{"compound": "MgHg₃S₂Te₂", "space_group": "#160", "system": "biaxially strained by +2% in the (0001) plane, cell otherwise fixed", "method": "r²SCAN", "E(ε) − E(0) [meV per atom]": 7.455, "average of the two in-plane principal stresses (tension taken as positive) [GPa]": 1.891}
{"compound": "thoreaulite (SnTa₂O₆)", "method": "optB88-vdW", "remark": "doubtful: it includes the strain energy of another functional's geometry", "ΔEf [eV atom⁻¹]": -2.82}
{"compound": "Sr₄YSc₇O₁₆", "space_group": "#6", "system": "at 2 gigapascals", "method": "PBEsol", "remark": "without LO-TO splitting", "ω_max(Γ) [cm-1]": 651}
{"compound": "Cs₂NaLiSe₂", "space_group": "#115", "method": "PET-MAD-S 1.6 (machine-learned potential)", "mean atomic volume [A^3/atom]": 31.3}
{"compound": "ZrPt₃S₈", "space_group": "#164", "method": "r²SCAN", "remark": "doubtful: it includes the strain energy of another functional's geometry", "ΔEf [eV atom⁻¹]": -0.73}
{"compound": "Tl₂PbI₄", "space_group": "#12", "method": "PBEsol", "remark": "without LO-TO splitting", "ω_max(Γ) [cm-1]": 98}
{"compound": "Al3NPAs", "space_group": "P3m1", "system": "-1% uniaxial strain along [1-100]", "method": "PBEsol", "E(ε) − E(0) [meV per atom]": 0.306, "uniaxial stress σ (positive in tension) [GPa]": -0.735}
{"compound": "CuSnF₆", "space_group": "#2", "system": "uniaxially strained by -1.5% along [010]", "method": "r²SCAN", "largest local spin magnetic moment μ_spin [μB]": 0.818, "E(ε) − E(0) [meV per atom]": 0.267, "uniaxial stress σ (positive in tension) [GPa]": -0.455}
{"compound": "SrCaAgSb", "space_group": "#216", "method": "r2SCAN0", "remark": "doubtful", "computed direct band gap [eV]": 0.803}
{"compound": "Mg₂Ga₂S₅", "space_group": "#164", "method": "r2SCAN+D3(BJ)", "mean atomic volume [A^3/atom]": 19.8}
{"compound": "HfMn₂O₆", "space_group": "#162", "method": "SevenNet-0 (machine-learned potential)", "remark": "not the ground state", "lowest optical phonon frequency at Γ (imaginary shown as negative) [cm-1]": 137.3}
{"compound": "ZrSeTe", "space_group": "P-3m1", "method": "LDA+SOC", "computed energy gap [eV]": 0.00}